With SG4, we obtain for the (001) face of CaSn2Bi2 in Cmcm (4.6 Å slab) a work function of 3.96 eV. Calculations on a two-dimensional (2D) nanosheet of TiNiSnS3 with GGA-PBEsol yield a work function of 4.04 eV. With HISS, we obtain for a two-dimensional (2D) nanosheet of GaSF in R3m (thickness of 3 layers) (remark: doubtful: the k-mesh, or the interpolation on it, may be too coarse) a work function of 2.98 eV. Calculations on the (11-20) face of GdCuGe in P63/mmc (6.3 Å slab) with GGA-PBEsol yield a work function of 4.05 eV. With TASK, we obtain for the (11-20) face of SrMgZn2 in R-3m (6.9 Å slab) a work function of 3.38 eV. With HSE, we obtain for the (110) surface of V8Co in I4/mmm (6.2 Å film) a work function of 4.96 eV. Calculations on the (110) face of ordered W0.5Mo0.5Ge2 in P4/mmm (9.3 Å slab) with r²SCAN yield a work function of 4.35 eV. Calculations on a slab model of the (100) surface of Ni2AuZn (ca. 8 Å thick, in the ordered crystal's own setting, outermost Au sites occupied by Ag) with r²SCAN (remark: doubtful: the cells may be in different spin or electronic states, so their differences needn't come from the stated change) yield a work function of 4.58 eV.